DFT results

According to r2SCAN+rVV10, the reaction Fe(CH3)2* + F* → Fe vacancy + FeF(CH3)2(g) at a top Fe atom (originally bonded to 5 F) on FeF₃(011̄2) slab at its fivefold-coordinated site (1.33 nm² cell) (remark: not checked against measurements; a state may be metastable; its electronic state is in doubt) has an E_des of the etch product of 3.90 eV.
At the HSE06-D3(BJ)//r2SCAN+rVV10 level, the reaction Sc(NH3)* + 3 F* → Sc vacancy + ScF3(NH3)(g) at a top Sc atom (originally bonded to 6 F) on ScF3(100) at its sixfold site (1.62 nm² cell) (remark: not checked against measurements; a state may be metastable; includes a rearrangement of the surface; the vacancy's form may be peculiar to r2SCAN+rVV10) shows an E_des of the etch product of 4.88 eV.
According to ωB97M-V//r2SCAN+rVV10, the reaction Hf(OCH3)4* → Hf vacancy + Hf(OCH3)4(g) at a top Hf atom (originally bonded to 6 F) on HfF₄(1̄11) (1.78 nm² cell) (remark: not checked against measurements; a state may be metastable) has an E_des of the etch product of 3.78 eV.
At the ωB97M-V//r2SCAN+rVV10 level, the reaction Zr(OH)* + 3 F* → Zr vacancy + ZrF3(OH)(g) at a top Zr atom (originally bonded to 6 F) on beta-ZrF₄ (100) (1.54 nm² cell) (remark: not checked against measurements) shows an E_des of the etch product of 3.71 eV.
At the ωB97M-V//r2SCAN+rVV10 level, the reaction Al(acnac)3* → Al vacancy + Al(acnac)3(g) (acnac = 4-iminopent-2-en-2-olate) at a top Al atom (originally bonded to 3 F and 3 O) on α-Al₂O₃(0001) slab with a fluorinated surface holding 10.2 F per nm² (in a rebuilt form of the surface, 1.37 nm² cell) (remark: not checked against measurements; a state may be metastable; crowded by its periodic images; the surface has many rebuilt forms, and lower ones may exist) shows an E_des of the etch product of 6.87 eV.
At the rev-vdW-DF2//r2SCAN+rVV10 level, the reaction In(OiPr)2* + F* → In vacancy + InF(OiPr)2(g) at a top In atom (originally bonded to 6 F) on InF₃(011̄2) (1.17 nm² cell) (remark: not checked against measurements; a state may be metastable) shows an E_des of the etch product of 4.50 eV.
At the rev-vdW-DF2//r2SCAN+rVV10 level, the reaction Hf(C2H5)4* → Hf vacancy + Hf(C2H5)4(g) at a top Hf atom (originally bonded to 6 F) on non-crystalline HfF₄ (1.39 nm² cell) (remark: not checked against measurements; one site of one small amorphous model) shows an E_des of the etch product of 1.23 eV.
At the rev-vdW-DF2//r2SCAN+rVV10 level, the reaction Co(N2H4)* + 2 Cl* → CoCl2(N2H4)(g) at the added Co atom (originally bonded to 4 Cl) on (101̄4) CoCl₂ with one additional CoCl₂ unit (1.49 nm² cell) (remark: not checked against measurements; its electronic state is in doubt) shows an E_des of the etch product of 1.92 eV.
At the rev-vdW-DF2//r2SCAN+rVV10 level, the reaction Hf(NH2)4* → Hf vacancy + Hf(NH2)4(g) at a top Hf atom (originally bonded to 4 O and 3 Cl) on chlorinated monoclinic HfO2(-111), with 9.2 Cl per nm² (1.31 nm² cell) (remark: not checked against measurements; includes the strain of a crowded layer; may include a rearrangement of the surface) shows an E_des of the etch product of 3.96 eV.
According to HSE06-D3(BJ)//r2SCAN+rVV10, the reaction HfI4* → Hf vacancy + HfI4(g) at a top Hf atom (originally bonded to 6 F) on amorphous HfOF2 (1.39 nm² cell) (remark: not checked against measurements; a state may be metastable; one site of one small amorphous model) has an E_des of the etch product of 2.12 eV.
At the ωB97M-V//r2SCAN+rVV10 level, the reaction Mg(CH3COO)2* → Mg vacancy + Mg(CH3COO)2(g) at a top Mg atom (originally bonded to 5 F) on MgF2(110) (1.58 nm² cell) (remark: not checked against measurements; a state may be metastable) shows an E_des of the etch product of 5.53 eV.
According to RPBE//r2SCAN+rVV10, the reaction Cd(Me2amd)2* → Cd vacancy + Cd(Me2amd)2(g) (Me2amd = N,N'-dimethylacetamidinate) at a top Cd atom (originally bonded to 7 F) on CdF₂(111) (1.50 nm² cell) (remark: not checked against measurements; a state may be metastable) has an E_des of the etch product of 0.33 eV.
According to RPBE//r2SCAN+rVV10, the reaction Hf(tfac)2* + 2 F* → Hf vacancy + HfF2(tfac)2(g) (tfac = trifluoroacetylacetonate) at a top Hf atom (originally bonded to 6 F; already out on the surface, 6.3 Å from its lattice site) on fluorinated m-HfO₂(1̄11), F areal density 18.3 × 10¹⁴ cm⁻² (in a rebuilt form of the surface, 1.31 nm² cell) (remark: not checked against measurements; crowded by its periodic images; the surface has many rebuilt forms, and lower ones may exist; the surface is metastable, as it has a lower form) has an E_des of the etch product of 0.31 eV.
According to rev-vdW-DF2//r2SCAN+rVV10, the reaction GaBr2* + F* → Ga vacancy + GaFBr2(g) at a top Ga atom (originally bonded to 6 F) on GaF₃(011̄2) (6-fold coordinated site) (2.01 nm² cell) (remark: not checked against measurements; a state may be metastable) has an E_des of the etch product of 2.97 eV.
According to r2SCAN+rVV10, the reaction In(NMe3)* + 3 F* → In vacancy + InF3(NMe3)(g) at a top In atom (originally bonded to 3 O and 3 F) on fluorinated bixbyite In2O3(111), with 3.4 F per nm² (1.78 nm² cell) (remark: not checked against measurements; a state may be metastable) has an E_des of the etch product of 5.70 eV.
At the RPBE//r2SCAN+rVV10 level, the reaction W(CO)4* → W(CO)4(g) at the added W atom (originally bonded to 4 W) on W(110) with one atom added on the surface (1.77 nm² cell) (remark: not checked against measurements; a state may be metastable) shows an E_des of the etch product of 4.54 eV.